{"formula": "ordered Al0.75Ga0.25Te0.5Se0.25S0.25", "sg": "Cm", "xc": "LAK", "remark": "doubtful: it includes the strain energy of another functional's geometry", "formation energy [eV per atom]": -0.6}
{"formula": "Cd5S2Se3", "sg": "R-3m", "xc": "r²SCAN", "formation energy [eV per atom]": -0.7}